Compound	Space group	Theory	Calculated bandgap energy [eV]
MgCd2O3	Cm	PBEsol	0.41